First-principles data

According to r2SCAN, monoclinic Hg3Cd2ZnS3Te3 (010) [Cm] (film 6.5 angstroms in thickness) has an average nearest-neighbor distance of 2.520 Å, a distance between the top and bottom atomic planes of the slab of 4.712 Å and a closest atom–atom distance of 2.367 Å.